Simulation summary

Formula, Symmetry, Case, Theory, Remark, Result
ordered Rb0.5K2.5As, "P3m1, no. 156", -, PET-OMAD-S (machine-learned potential), -, formation energy -0.31 eV/atom
PbZnTe2, -, "V_{Te}^0 center (next to 3 Pb) in a sheet, 36-atom host supercell", HISS, doubtful, ionization energy 5.48 eV
BaCa2P2, "P-3m1, no. 164", "V_{Ba}^0 center, 45-atom host supercell", HSE06, -, theoretical widest gap near the Fermi level 1.911 eV; theoretical gap between filled and empty levels 0.125 eV; net spin moment of the cell 2 μB; largest spin moment on one atom 0.209 μB
Ta4Co3Ir3Al6, "Fmm2, no. 42", -, SOGGA, -, net magnetic moment 0.08 μB/atom
La2YRhPd2Sn3, Amm2, "(010) surface, 13.1 Å film", PBEsol, -, density of states within about 0.2 eV of the Fermi level 0.603 states/eV per atom
Au12CuIn3, "P4/mmm, no. 123", "Cu_{In}^0 center (site 1 of 2), 32-atom host supercell", r2SCAN+rVV10, -, density of states within about 0.4 eV of the Fermi level 0.305 states/eV per atom
WMoSi2C4, P3m1, "(11-20) surface, 7.7 Å film", PBEsol, -, ionization energy 4.85 eV
Ga6Te4SeS, "Cm, no. 8", "sheet, 2 layers thick", HSE06+D3(BJ), -, mean electron effective mass 0.31 m_e
LaPrMo4Si4C2, "I4/mmm, no. 139", -, LAK, -, density of states within about 0.4 eV of the Fermi level 0.438 states/eV per atom
Sb2Se2Te, R-3m, "As substituting for Sb, 1 in 14", r2SCAN+rVV10, -, substitution energy 0.43 eV
YNiAlGa, Cmc21, -, r2SCAN+rVV10, -, density of states within about 0.4 eV of the Fermi level 0.399 states/eV per atom; energy of mixing from YNiGa2 and YNiAl2 in the Cmcm structure 0.135 meV/atom
ZrSe, "P6_3/mmc, no. 194", -, HISS+SOC, -, volume 19.5 Å³/atom
Ba2YO3F, "P4/nmm, no. 129", "(100) surface, slab thickness = 10.8 Å", HSE06, -, theoretical band gap 3.53 eV
Zr4RhCo, I422, "Sc substituting for Zr, 1 in 16", r2SCAN, -, density of states within about 0.4 eV of the Fermi level 1.099 states/eV per atom
TlO3Cl, "R3m, no. 160", "(11-20) surface, slab thickness = 8.9 Å", PBEsol, -, surface energy 0.13 J/m2
HfMnIrRh, "F-43m, no. 216", -, PBEsol+DMFT, -, largest lasting moment of a d shell in the paramagnet 3.972 μB; largest instantaneous moment of a d shell 4.070 μB